First-principles data

r²SCAN+rVV10//rev-vdW-DF2 predicts that the reaction TaCl5* + SiH3* → TaCl4* + SiH3Cl* on Si-terminated TaSi2(10-12) (remark: this method puts whole depositions too far uphill) has a reaction energy for separately adsorbed reactants and products of 0.11 eV.

LAK on r²SCAN geometries predicts that F-43m InAs with [Y_In] = 1.1×10²¹ cm⁻³ (6.25% of In sites) (periodic array of neutral dopants, at the undoped r2SCAN+rVV10 lattice, no spin-orbit coupling) (remark: not checked against measurements) has a mean energy of the second-lowest Y d level in the conduction band (above the valence band edge) of 4.21 eV, a bottom of the second-lowest Y d level in the conduction band (above the valence band edge) of 3.74 eV, a top of the second-lowest Y d level in the conduction band (above the valence band edge) of 4.78 eV, a filling of the second-lowest Y d level in the conduction band of 0.0 % and a share on Y of the second-lowest Y d level in the conduction band of 33 %.

r2SCAN predicts that the 15 O atoms (those within 4 Å of the defect) at an O vacancy holding one H (charge -1; as H on metal; the missing O was bonded to 2 Ga and 1 Zn; nearest metals Ga at 1.6 Å, Zn at 1.6 Å, Ga at 1.9 Å, Zn at 3.6 Å and Ga at 3.8 Å) in amorphous InGaZnO4 (remark: not checked against measurements; a learned potential made the glass; metals trap two of the electrons, and in HSE06 such forms are almost never as stable as charge +1; includes a lasting rearrangement of the glass; without the cell's charged background, about 0.2 eV higher per unit of positive charge) has a mean initial-state O 1s core-level shift (CLS) in binding energy vs. the same atoms without the defect of -0.14 eV.

r²SCAN+rVV10 gives zinc- and silicon-codoped wurtzite Al0.67Sc0.33N, with 4.17% and 4.17% of cation sites occupied, respectively (stress-free, one quasi-random Al28Sc16Si2Zn2N48 cell) an Al effective coordination number of 3.9, an average bond length of Al of 1.905 Å, a Sc effective coordination number of 4.0, an average bond length of Sc of 2.071 Å, a Si effective coordination number of 3.9 and an average bond length of Si of 1.785 Å.

HSE06 on r²SCAN+rVV10 geometries gives a free-standing (101)-oriented anatase TiO2 film (I41/amd, 3 cation layers thick) (bare) (remark: not checked against measurements) a surface formation energy (mean of both faces) of 0.6 J/m^2 and an abs(E_vac(top face) − E_vac(bottom face)) of 0.00 eV.

r²SCAN on r²SCAN+rVV10 geometries gives an N atom (bonded to N and C, and to 2 Mo of the surface) of intact adsorbed benzotriazole on Mo(110), with half a layer of O in threefold hollows (2×1) (coverage 0.89 per nm²) a ground-state Bader charge of N of -0.80 e, a final-state Bader charge of N, including the core-hole charge of -0.89 e and a Bader electrons gained by the adsorbate upon core-hole creation (overestimates the charge transfer) of 0.93.

PBE0-D3(BJ)//ωB97X-D3(BJ) predicts that gaseous SnMe(NMe2)2 (name: bis(dimethylamido)(methyl)tin) (remark: not checked against measurements) has a vertical ionization energy of 6.54 eV, an adiabatic ionisation energy of 6.08 eV, an electron affinity (vertical) of 1.15 eV, an EA (adiabatic) of 1.84 eV and an anion vertical detachment energy of 2.26 eV.

ωB97M-V//ωB97X-D3(BJ) predicts that the gas-phase dissociation MoH2Cl3 → MoH2Cl2 + Cl (remark: not checked against measurements) has a bond strength (BDE, 0 K) of 3.22 eV.

HSE06 predicts that Si-site Mg complexed with Si-site B in α-quartz SiO2 (P3221, trigonal) (charge 0, spin 1/2, about C1 symmetry, nucleus: Si with 4 O at 1.60 to 1.61 Å, 3.59 Å from the atom with the most spin) (remark: the isotropic part lacks core polarization) has a smallest-magnitude principal value of the ²⁹Si hyperfine tensor of -0.31 MHz, an intermediate-magnitude principal value of the ²⁹Si hyperfine tensor of 0.54 MHz and a largest-magnitude principal value of the ²⁹Si hyperfine tensor of 0.62 MHz.

r²SCAN+rVV10 gives a single W atom adsorbed on monolayer MoS2 (remark: this method missed its lab check on metal adatoms; the adatom is metastable, as it's lower once it enters or rearranges the surface) an Eb of the adatom relative to the free atom (negative = bound) of -1.880 eV.

r2SCAN predicts that a free-standing (010) slab, 2.34 nm thick, of NiSi (Pnma, orthorhombic) (14 atomic layers, 300 K, current along [100], by projection on atomic spheres) has a layer-resolved ballistic conductance fraction (layer 7 from the top, mixed Ni–Si plane) of 7.0 %.

PBE0-D3(BJ)//ωB97X-D3(BJ) predicts that SnCl3⁺ formation from gas-phase SnCl4 (e⁻ + SnCl4 → SnCl3⁺ + Cl + 2e⁻) (remark: not checked against measurements) has a 0 K thermochemical threshold energy of 12.17 eV.

CCSD(T)//ωB97X-D3(BJ) predicts that the gas-phase ion-pair formation e⁻ + CH2=C=O → CH2C⁺ + O⁻ + e⁻ (parent molecule: ketene) (remark: not checked against measurements) has a 0 K thermochemical threshold energy of 17.12 eV.

rev-vdW-DF2 predicts that the reaction BN* → B* + N* on Al-terminated Al3Ti(110) has a B-N bond length in the transition state (breaking bond) of 2.12 Å, a ν‡ (magnitude of the imaginary frequency, fixed slab) of 23 1/cm, a Q_ads^TS (Bader, net) of -4.42 e and a ZPE correction to the forward barrier of -0.02 eV.

PBEsol (partly with r²SCAN force constants) + T-matrix and Boltzmann transport predicts that As-site B in B3 AlAs (charge -2, no free-carrier scattering) (remark: the same calculation in r2SCAN missed its lab check on dopants that give free carriers; the defect's scattering is probably a little low) has a lattice thermal conductivity at 300 K for a defect concentration of 1 × 10¹⁷ cm⁻³ of 70.5 W/m·K, a phonon thermal conductivity at 300 K and a defect density of 1 × 10¹⁸ cm⁻³ of 69.7 W/m·K, a κL at 300 K with 1 × 10¹⁹ defects/cm³ of 63.5 W/m·K, a phononic thermal conductivity at 300 K with 1 × 10²⁰ defects per cubic centimeter of 41.1 W/m·K and a lattice thermal conductivity (LTC) with 1 × 10^21 defects/cm^3 at T = 300 K of 16.2 W/m·K.

r²SCAN-D4//ωB97X-D3(BJ) gives the gas-phase dissociative electron attachment e⁻ + ZnCl(OiPr) → Zn(OiPr) + Cl⁻ (remark: not checked against measurements) a 0 K thermochemical threshold energy of 0.87 eV.

RPBE//rev-vdW-DF2 gives the reaction CH3OH* → CH3O* + H* on Si-terminated NbSi2(10-12) a forward barrier Ea,fwd, referenced to the adsorbed reactant of 0.62 eV and a transition-state level on the energy profile, with the gas-phase reactant as zero of 0.55 eV.

transition-state theory on HSE06-D3(BJ)//r²SCAN+rVV10 predicts that the reaction SiH4 → SiH3* + H* on OH-terminated amorphous Al2O3 (7.2 OH nm⁻²) (1.11 nm² cell, gas at 10 Pa) (remark: r2SCAN+rVV10 missed its lab check on sticking probabilities; includes a surface proton's move; one patch of a glass that a learned potential made; the product can fall back, so it assumes a further step that takes 1 s; the slab has a lower form; with estimated vibrations) has a log10 of the net turnover frequency in s⁻¹ at 150 °C, neglecting competing reactions of -15.9, a log10 of the net turnover frequency in s⁻¹ at 250 °C, neglecting competing reactions of -15.5, a log10 of the net turnover frequency in s⁻¹ at 350 °C, neglecting competing reactions of -15.3 and a log10 of the net turnover frequency in s⁻¹ at 450 °C, neglecting competing reactions of -15.1.

HISS gives Hf-site Ag in monoclinic HfO2 (net spin 0 μB at charge +1 and 1 μB at charge 0) (remark: one charge is never the lowest (negative U); one vibration describes it poorly; such values missed their lab check) an effective phonon energy ħΩ in charge state +1, along the +1/0 configuration coordinate of 85 meV, a dimensionless Huang–Rhys coupling constant S for the defect relaxing in charge state 0 from its charge +1 geometry of 47 and an effective phonon energy ħΩ in charge state 0, along the +1/0 configuration coordinate of 29 meV.

r²SCAN+rVV10//rev-vdW-DF2 predicts that RuCp2 adsorbed on Ru(0001) precovered with 7.5 NH per nm² (1.59 nm² cell) (remark: the same calculation in rev-vdW-DF2 missed its lab check on clean surfaces; it binds differently on the clean surface) has a coverage-induced change in adsorption energy from the clean surface (positive if weaker) of 0.43 eV.

rev-vdW-DF2 predicts that H2 on the 0.25 ML fcc-O (2×2) precovered Ir(111) surface (coverage 0.98 per nm², reacted: split into 2 × H (on Ir), 1 H-H bond opened) (remark: not checked against measurements) has a reaction energy for chemisorption from the gas, with reaction at the surface (negative = exothermic) of -0.68 eV.

a collision-limit estimate on CCSD(T)//PBE0-D3(BJ) gives the gas-phase reaction GeF3(OH) → GeF3 + OH (remark: not checked against measurements) a log10 of the upper limit to the high-pressure-limit rate constant (s⁻¹) at 200 °C of -31.4, a log10 of the upper limit to the high-pressure-limit rate constant (s⁻¹) at 300 °C of -22.9 and a log10 of the upper limit to the high-pressure-limit rate constant (s⁻¹) at 400 °C of -16.9.

PBEsol gives an isolated Ta adatom at the B-type step (triangular microfacet) on Cu(111) (remark: the adatom is metastable, as it's lower once it enters or rearranges the surface; functionals disagree on its spin) an energy change for attachment to the step from the lower terrace, relative to the terrace site of -1.347 eV.

r2SCAN predicts that one impact of a neutral 50 eV Ar atom on clean Si(100)-p(2×2) with buckled dimers (incident along the normal, aimed at a point 0.1 Å from the highest Si atom, on a line that passes 0.10 Å from Si at the top and 1.82 Å from Si 1.4 Å below the top, slab at 0 K, at the moment of the greatest force on the projectile) (remark: not checked against measurements; one trajectory, not a mean) has a potential energy change ΔE_pot from the resting slab and far-off projectile of 20.04 eV.